rock-salt magnesium oxide, Cu_Mg, total magnetic moment 1 μB for q = 0 and 0 μB for q = -1 by DD-r2SCAN (remark: such barriers missed their lab check, and real ones can be far lower) => electron capture barrier E_b (classical, CCD, initial charge state q = 0) 0.62 eV, Marcus barrier height for electron trapping at the defect with charge 0 0.60 eV, Marcus-theory energy barrier to hole capture, initial charge -1 2.34 eV
pristine GaN(10-10), ordered monolayer of the carboxylic acid C13H10O2 (R-COOH → RCOO* + H*, R = biphenyl-4-yl, H* on a surface anion), packing density 4.06 molecules/nm², 2 per supercell by rev-vdW-DF2 (remark: this kind of calculation missed its lab check; such tilts were far too large) => mean polar angle of the tail axes w.r.t. the surface normal 30.5 deg
metathesis reaction B(CH2CH3)2(CH3) + Zn(C2H5)2 → B(CH2CH3)3 + Zn(C2H5)(CH3) in the gas phase by transition-state theory with Eckart tunneling on ωB97M-V//ωB97X-D3(BJ) (remark: not checked against measurements) => log10 P_rxn (per collision, T = 100 °C, high-pressure limit) -9.9, log10 P_rxn (per collision, T = 200 °C, high-pressure limit) -9.4, log10 P_rxn (per collision, T = 300 °C, high-pressure limit) -9.0, log10 P_rxn (per collision, T = 400 °C, high-pressure limit) -8.7
hydroxylated (001) face of monoclinic-phase HfO2 bearing 7.6 bridging OH groups per square nanometer, Br atom (bonded to Hf of the surface; accepting 3 H bonds from O) of reacted HBr (split into Br (on Hf) and H (on O)), θ = 0.95 nm⁻² by r2SCAN+rVV10 (remark: other products may be lower) => adsorbate–substrate bond distance d(Br–Hf) 2.81 Å, shortest H···acceptor distance among hydrogen bonds accepted from O 2.43 Å, z coordinate relative to the highest non-hydrogen atom of the slab without adsorbate 1.4 Å
pristine Al(111), band of the C-C stretch of CH bonded to two C (mixed with the bend of CH bonded to two C; the highest in wavenumber of 4 such; one mode per cell) at the reacting site after the step RuCp2 → Ru(C5H5)* + C5H5*, 1.1 nm² surface cell by r2SCAN+rVV10 (remark: the product may have lower forms) => average interatomic distance in the bonds that stretch 1.395 Å, longitudinal interatomic force constant (Cartesian IFC) of the bond 31.9 eV/Å², proportion of the band due to the named motion 61 %
reaction MoCp(CO)2(NO)* → Mo(cyclo[CCHCHCHCH])(CO)2(NO)* + H* on Mo(321) precovered with 6.6 CO per nm², supercell area of 1.67 nm² by rev-vdW-DF2 => transition-state C–H bond length for the bond being broken 1.70 Å, transition-state imaginary-mode wavenumber with immobile slab atoms, sign dropped 728 1/cm, net Bader charge of the adsorbate at the transition state -3.46 e, ZPVE correction to the forward barrier height -0.16 eV
the gas-phase protolysis SiCl2F2 + HF → SiClF3 + HCl by r2SCAN-D4//ωB97X-D3(BJ) => molar reaction enthalpy Δ_rH at T = 298 K -57.4 kJ mol⁻¹
amorphous InGaZnO4 with 6.9 OH per nm², C atom (in C8H19N2Ta; bonded to N and 3 C) of the adsorbed product of the step O-H* + O-Ta(NtBu)(NEt2)2* → (O)2Ta(NtBu)(NEt2)* + HNEt2 (earlier: Ta(NtBu)(NEt2)3 binds at O-H and loses NEt2 as HNEt2), coverage 0.86 per nm² by PBEsol ΔSCF on r2SCAN+rVV10 geometries (remark: not checked against measurements; one small patch, and a learned potential made the glass; the surface is metastable, as it has a lower form; the product may have lower forms) => core-level C 1s binding-energy shift (relative to C bonded to N and 3 C in gaseous Ta(NtBu)(NEt2)3) -0.80 eV
CoAl (cobalt aluminide) (space group Pm-3m), stretched equally in all directions within (100), thickness unconstrained by r²SCAN (remark: not checked against measurements; run without spin, though a magnetic state lies lower at the highest stress; in r2SCAN an instability sets in before the peak) => biaxial σ_ideal (true stress, first peak) 35.8 GPa, engineering strain at the ideal biaxial strength 20 %, theoretical strength as a fraction of the biaxial elastic modulus 0.094
indium gallium oxide (amorphous, 1 In per 2 Ga), O atom (bonded to 2 In and 1 Ga at 1.89 to 2.13 Å), quenched structure 7, no defects by r2SCAN with semicore states (remark: such values missed their lab check; a learned potential made the glass) => C_Q(¹⁷O) 5.54 MHz
sapphire (alumina), Ag_i, total magnetic moment 1 μB for q = +2 and 0 μB for q = +1 by HSE06 (remark: the same atoms are lower as another defect) => mass-weighted structural difference ΔQ = (Σ m_i ΔR_i²)^½ between charge states +2 and +1 1.36 amu^½ Å, largest atomic displacement between the +2 and +1 charge states 0.11 Å
gas-phase dissociation Co(CO)2(NO)(thf)⁻ (in loosely held pieces) → Co(CO)2(thf) + NO⁻, thf: tetrahydrofuran by ωB97M-V//ωB97X-D3(BJ) (remark: not checked against measurements; spin-contaminated) => energy of dissociation at 0 K 2.74 eV
SiO2(101)-supported Nb_3 (α-cristobalite phase, 2.4 –OSiMe3 and 2.4 –OH per nm² of surface), lowest total energy among the structures sampled, no cluster-surface reaction by r2SCAN+rVV10 (remark: this method missed its lab check; may include a change of the surface itself; an atom lies within the surface; rests on an intact structure that is metastable against reacting with the surface) => E/atom above the bulk metal 3.66 eV, average binding energy per atom of the supported cluster, free-atom reference (positive = bound) 3.10 eV
reaction Ni(CH2CHCH2)Cp(g) + 3 SiH3N(CH3)2(g) → NiSi2(s) + CpH(g) + SiH3CH2CHCH2(g) + 3 HN(CH3)2(g) + H2(g) by rev-vdW-DF2 (remark: this method missed its lab check, putting depositions too far uphill) => electronic reaction energy ΔE_r -1.39 eV, Gibbs reaction energy at 200 °C, all gases at 1 bar each -2.37 eV, Gibbs reaction energy at 300 °C, all gases at 1 bar each -2.62 eV, Gibbs reaction energy at 400 °C, all gases at 1 bar each -2.86 eV
an O vacancy with added N near the interface of amorphous La2O3 on amorphous HfO2, 0.5 Å into the amorphous HfO2 from interface 1 by HSE06 (remark: one site in one model) => total spin moment in charge state +1 0.00 μB, nearest-neighbour distance of the N atom (N–O), q = +1 1.506 Å, atomic charge of N in the intrinsic atomic orbital basis, charge state +1 -0.52 e
an adlayer of NO on Al-terminated D023-ZrAl3(110), 1.47 nm² cell by RPBE//rev-vdW-DF2 (remark: not checked against measurements; the surface itself rearranges; at best metastable in rev-vdW-DF2; lies above a mixture of thinner and denser layers in rev-vdW-DF2) => mean adsorption energy (per adsorbate, negative for favorable adsorption) at a surface density of 6.8 nm⁻² -1.69 eV
non-crystalline In–Ga–Zn oxide with [In]:[Ga]:[Zn] = 5:1:6, O atom (bonded to 2 In and 2 Zn at 2.03 to 2.44 Å), quenched structure 7, no defects by r2SCAN with semicore states (remark: such values missed their lab check; a learned potential made the glass) => C_Q(¹⁷O) -2.46 MHz
GaF3 in its bulk form (space group R-3c), etch reaction GaF3(s) + iPrOH(g) → GaF2(OiPr)(g) + HF(g) by HSE06-D3(BJ)//r2SCAN+rVV10 (remark: only r2SCAN+rVV10 has a lab check's verdict) => overall reaction energy per removed atom 2.66 eV
initially bare 4H-SiC(11-20), after adsorbing 18.6 F per nm², reaction HF(g) → F(surface) + 1/2 H2(g), 1.07 nm² cell by rev-vdW-DF2//r2SCAN+rVV10 (remark: r2SCAN+rVV10 missed its lab check on metals; a rebuilt layer, which a real surface needn't reach) => mean energy of reaction for building up this coverage from zero -1.30 eV
first transition state in the aqueous cleavage of the Si-Si bond of SiH(OSiH3)(SiH3)-SiH3 (a cluster model of silicon's native oxide) by NH2O⁻, 3 further explicit waters, etchant at 1 mol/L, associative path; at this point: Si-O forms and H transfer by B3LYP-D4/C-PCM => Si(central)–Si(leaving) bond length 2.345 Å, magnitude of the imaginary vibrational frequency 452 1/cm, Si···O distance for the bond being formed 2.564 Å, angle between the forming bond and the leaving-group bond 78 deg
A-type lanthanum oxide, Hf_La–Zr_La center, charge +2, on the O site with 4 La at 2.37 to 2.45 Å, atom: Hf with 6 O at 2.11 to 2.16 Å, part of the defect by r2SCAN ΔSCF (remark: such values missed their lab check, which had only other elements; the frozen core may make Hf's shifts 10 to 20% too large) => Hf 4f BE shift referenced to the hafnium-on-lanthanum defect with charge +1 0.12 eV, initial-state contribution to the Hf 4f core-level shift relative to substitutional Hf on the La site in charge state +1 0.11 eV, core-hole screening contribution to the Hf 4f binding-energy shift with respect to substitutional Hf_La with charge +1 0.01 eV
near-interface V_Si in the HfO2/SiO2/Si(110) gate stack, 4-fold Si-coordinated site in Si, 4.4 Å away from interface 1, where the upper Si(110) face meets SiO2 by HSE06 (remark: one site in one model; a nearby site is lower; a lower state of another sort isn't counted; this method missed its lab check) => effective correlation energy U for defect charge q = +1 0.18 eV, effective correlation energy U for defect charge q = 0 0.71 eV, effective correlation energy U for defect charge q = -1 0.17 eV
wurtzite Al0.67Sc0.33N (0001) film on a Mo(110) bottom contact and under a W(110) top contact, electrodes shorted, 8 cation planes thick, ordered alloy with zigzag chains of the rarer cation, bcc Mo and bcc W strained to fit the film, abrupt single-domain model, polarized away from the top interface, planes counted from the interface that the polarization points away from by r2SCAN+rVV10 (remark: not checked against measurements) => average Bader charge of the cations in cation plane 7 2.22 e, average Bader charge of the cations in cation plane 8 2.03 e
Ti substituting for one Si atom in the first atomic plane of the Si-terminated (021) surface of TiSi2 in the C49 structure, axes a < c < b by rev-vdW-DF2 (remark: this method missed its lab check on pure metals; the real surface would probably be partly covered by its own adatoms; metastable, as the impurity lies lower away from the site) => Ti_Si defect formation energy with chemical potentials from solid Ti and solid Si 0.79 eV, segregation energy ΔE_seg referenced to a like site 5.4 Å beneath the surface (negative values favour this site) 0.18 eV
gallium zinc oxide (amorphous, 1 Ga per 1 Zn), Ga atom (bonded to 4 O at 1.80 to 1.90 Å), quenched structure 5, no defects by LAK on r2SCAN geometries (remark: such values missed their lab check; a learned potential made the glass) => ⁷¹Ga QCC (C_Q) 15.9 MHz
non-crystalline In–Ga–Zn oxide with [In]:[Ga]:[Zn] = 2:1:3, Ga atom (bonded to 4 O at 1.82 to 1.92 Å), quenched structure 7, no defects by r2SCAN with semicore states (remark: such values missed their lab check; a learned potential made the glass) => ⁷¹Ga QCC (C_Q) 22.9 MHz
Dy2O3 (dysprosium oxide) (space group Ia-3), Re_Dy, substitutional site 8a, coordination number 6 with O ligands, mean bond length at the site 2.28 Å by HSE06 => upper limit of the stable charge-state range 4 e, lowest thermodynamically stable charge state 0.00 e
W substituting for Cu at the coincidence interface of Al-terminated θ-CuAl2(001) with TiN(001), one solute atom per 0.72 nm², matched at 1:4 surface cells, rotated by 0°, TiN strained by 0.3% and 0.3% by r²SCAN (remark: this method missed its lab check; an idealized interface, with no sites tried inside the TiN; may depend strongly on the coverage) => Rice-Wang ΔW_sep per solute, solute retained on the cleaved TiN surface (< 0 embrittling) 5.24 eV, change in ideal work of separation per unit area on solute segregation, solute remaining on the TiN surface 1.17 J m⁻²
α-quartz germanium dioxide, Hf_Ge–N_O center, lowest formation energy configuration for each q by HSE06 (remark: the pair may not be bound; the supercell may bias an open shell's anisotropy; not checked against measurements) => strain derivative of the formation energy in charge state 0 under tensile biaxial strain in the (001) plane -76 meV/%, dE_f/dε for uniaxial stress ∥ [100] (ε > 0 in tension, q = 0, min. over orientations) -53 meV/%, strain derivative of the defect formation energy for uniaxial stress along [100] (tensile strain positive), charge state 0, maximum over defect orientations 9 meV/%
Al5W (space group P6322), interstitial O next to a vacancy of Al, vacancy on the 2d Al site, in a hole beside the vacant site by RPBE (remark: not checked against measurements; probably only metastable against splitting into two defects) => formation energy relative to the most stable O site in the extreme Al-rich limit, where a native defect has zero formation energy 2.81 eV, formation energy relative to the most stable O site in the extreme W-rich limit, where a native defect has zero formation energy 2.33 eV, defect formation energy relative to the lowest-energy O site, with chemical potentials halfway between their extremes 2.57 eV
cubic scandium oxide (space group Ia-3), interstitial N diffusion, path: the lowest for long-range travel, charge +3 by r²SCAN (remark: not checked against measurements) => E_mig 0.58 eV
the reaction Hf(N(CH3)2)3(NH)* → Hf(N(CH3)2)2(NH)* + N(CH3)2* on Hf/N-terminated HfN(100) by harmonic transition-state theory on r2SCAN+rVV10//rev-vdW-DF2 (remark: the same calculation in rev-vdW-DF2 missed its lab check on barriers) => 200 °C forward rate constant, log10(k/s⁻¹) 1.7, 300 °C forward rate constant, log10(k/s⁻¹) 3.6, 400 °C forward rate constant, log10(k/s⁻¹) 5.0, log10 k_b (s⁻¹ per site, unit coverages) at 300 °C 6.3